We ran GGA-PBE on trigonal InGa2SbAs2 [P3m1, trigonal] and found that its Hill-averaged shear modulus G_H is 28.01 GPa, its Young's modulus E in the Hill approximation is 70.76 GPa, its second-order elastic constant C11 is 89.42 GPa, its second-order elastic constant C12 is 33.93 GPa, its second-order elastic constant C13 is 24.58 GPa and its second-order elastic constant C33 is 102.6 GPa. When tetragonal CuAl3 [P4/mmm, tetragonal] is calculated with r2SCAN meta-GGA, the electronic DOS in a window of about ±0.2 eV centered on the Fermi energy is 0.282 states/eV per atom. When monoclinic GeSi3O8 [C2, monoclinic] ((001) in-plane biaxial strain of -0.75%) is calculated with HSE06@PBE, the calculated smallest valence-to-conduction band gap at the same k-point is 6.599 eV. We ran GGA-PBE on a 2D sheet of GeSSe (at the lattice parameters of SnSSe) and found that its calculated smallest valence-to-conduction band gap at the same k-point is 0.743 eV. We ran r2SCAN meta-GGA on rhombohedral silver chromium disulfide (AgCrS2) [R3m, rhombohedral] and found that its calculated E_g is 1.20 eV. When monoclinic Li4MgGeO4 [C2/m, monoclinic] (under 5 GPa pressure) is calculated with GGA-PBEsol, the average volume per atom is 8.8 Å^3/atom. When trigonal HgZnSe2 [P3m1, trigonal] is calculated with optB88-vdW, the ΔH_f is -0.46 eV per atom. When MgZnO2 [Pmc21] (-0.8% uniaxial strain along [100]) is calculated with PET-MAD-S 1.6 (machine-learned potential) (remark: without LO-TO splitting), the highest Γ-point phonon frequency is 560 cm-1. We ran MACE-MPA-0 (machine-learned potential) on monoclinic lanthanum scandate (LaScO3) [C2/m, monoclinic] and found that its lowest zone-center optical phonon frequency (negative if imaginary) is 101.6 cm-1. We ran MACE-MPA-0 (machine-learned potential) on GeSnSTe [R3m] and found that its ΔH_f is -0.24 eV per atom. When monoclinic Cd4CuGaO6 [P2/m, monoclinic] (under 3 GPa pressure) is calculated with GGA-PBEsol, the maximum first-shell Ga–neighbour separation r_max is 1.929 Å and the relative volume change is -2.807 %. When SnAsF [P3m1] is calculated with optB88-vdW (remark: doubtful; without LO-TO splitting), the highest Γ-point phonon frequency is 213 cm-1. When FePd [R-3m] (at 3 GPa) is calculated with GGA-PBEsol, the electronic DOS in a window of about ±0.2 eV centered on the Fermi energy is 0.819 states/eV per atom, the avg. Fermi velocity v_F is 3.978 10⁵ m/s, the spin polarization near E_F is -65.42 % and the largest on-site spin moment is 2.821 Bohr magnetons. In experiments on FePd (CuAu type, P4/mmm) at ambient pressure, the ordered moment is 2.9 μB (for Fe, ordered state). We ran HSE06 hybrid DFT on orthorhombic GaAl2B2As5 [Imm2, orthorhombic] ([100] axis strained uniaxially by -3%) and found that its calculated E_g is 1.03 eV. We ran GGA-PBE on tetragonal BiTaSe4 [I41/a, tetragonal] and found that its effective mass of electrons is 0.65 m0. When trigonal Bi2YScO6 [P3m1, trigonal] is calculated with vdW-DF (remark: doubtful: it includes the strain energy of another functional's geometry), the ΔH_f is -2.40 eV per atom. When tetragonal Cd5S4Se [I-4m2, tetragonal] is calculated with PET-MAD-S 1.6 (machine-learned potential), the ΔH_f is -0.81 eV per atom. We ran SevenNet-0 (machine-learned potential) on monoclinic In2GeHfO7 [Cm, monoclinic] and found that its ΔH_f is -2.13 eV per atom. We ran GGA-PBEsol on trigonal GaAlSb2 [P3m1, trigonal] ((10-10)-plane biaxial strain: -1.5%, cell clamped out of plane) (remark: without LO-TO splitting) and found that its highest Γ-point phonon frequency is 336 cm-1. When orthorhombic GaSc3N4 [Imma, orthorhombic] is calculated with GGA-PBE, the ΔH_f is -1.39 eV per atom. When hexagonal TaNbP2 [P-6m2, hexagonal] (under 4 GPa pressure) is calculated with PET-OMAD-S (machine-learned potential), the lowest zone-center optical phonon frequency (negative if imaginary) is 180.2 cm-1. We ran GGA-PBEsol on ScInY2O6 [R3] and found that its lattice constant a is 5.586 Å, its lattice parameter c is 14.54 Å, its volumetric mass density is 5.499 g/cm³, its average nearest-neighbor distance ⟨d_NN⟩ is 2.123 Å, its shortest bond length from In to its first coordination sphere is 2.133 Å and its maximum first-shell In–neighbour separation r_max is 2.263 Å. We ran r2SCAN+D3(BJ)-ATM on rhombohedral BaAl2TiO6 [R32, rhombohedral] and found that its effective mass of electrons is 1.08 m0. When hexagonal TiCuSb [P63/mmc, hexagonal] is calculated with GGA-PBE, the volumetric mass density is 7.572 g/cm³, the average nearest-neighbor distance ⟨d_NN⟩ is 2.703 Å, the lattice constant a is 4.524 Å, the lattice parameter c is 5.769 Å and the average distance from the Sb site to its 11 nearest neighbors is 2.864 Å. When SnSi3 [R3m] (+3% uniaxial strain along [0001], other dimensions held) is calculated with GGA-PBEsol, the average nearest-neighbor distance ⟨d_NN⟩ is 2.440 Å, the shortest bond length from Si to its first coordination sphere is 2.383 Å and the maximum first-shell Si–neighbour separation r_max is 2.652 Å. We ran GGA-PBE on a 2D sheet of TaNbS4 and found that its WF is 6.00 eV. We ran SevenNet-l3i5 (machine-learned potential) on AuCu5Sn6 [P-3m1] (at 2 GPa) and found that its average volume per atom is 19.5 Å^3/atom. When Fe5Ni3 [C222] (+1% biaxial strain in the (001) plane) is calculated with GGA-PBEsol, the average volume per atom is 11.1 Å^3/atom. We ran PET-MAD-S 1.6 (machine-learned potential) on monoclinic Ta8CN7 [Pm, monoclinic] ([100] axis strained uniaxially by +1.5%) and found that its average volume per atom is 13.2 Å^3/atom. When nickel (Ni) is calculated with r2SCAN meta-GGA, the magnetic moment is 0.76 Bohr magnetons per atom. Experiment gives Ni (Fm-3m) a saturation moment per atom of 0.616 μB (near 0 K). We ran PBE+D4 on tetragonal copper(II) sulfide (CuS) [P42/mmc, tetragonal] and found that its ΔH_f is -0.21 eV per atom. As measured, CuS (P63/mmc) has a formation enthalpy of -53.1 kJ/mol (298 K). We ran SevenNet-0 (machine-learned potential) on GaAl5P6 [P3m1] and found that its ΔH_f is -0.62 eV per atom.